Simulation summary

[r2SCAN meta-GGA] Ba3Au2O6 in Pmmm: electronic permittivity by r2SCAN = 4.15
[r2SCAN meta-GGA] Na2PdHg in F-43m: formation energy = -0.20 eV/atom
[r2SCAN meta-GGA] CoSb2Sc2 in Pn-3m: formation energy = -0.73 eV/atom
[r²SCAN+rVV10] Ca2HgF6 in R-3m: formation energy = -3.33 eV/atom
[r2SCAN meta-GGA] lithium bismuthide in P6/mmm: computed band gap = 0.90 eV; vs measured: Li3Bi (Fm-3m): band gap = 0.7 eV (thermal gap)
[r2SCAN meta-GGA] Co5Lu12Pd2 in Imm2: volume = 21.5 Å³/atom
[DFT (PBE)] NaNi2P2 in I4/mmm: formation energy = -0.53 eV/atom
[r²SCANh] Ba2GeS4 in Pnma: computed band gap = 3.44 eV